Simulation summary

crystal; system; method; shortest N_ads–Zr_surf bond distance [angstrom]; largest change in C-N bond length on adsorption [angstrom]
HNMe2 adsorbed on hydroxylated monoclinic ZrO2(-111), with 2.3 terminal OH, 2.3 bridging OH and 2.3 H2O per nm²; molecular adsorption, coverage 0.75 nm⁻²; r²SCAN+rVV10; 2.51; 0.025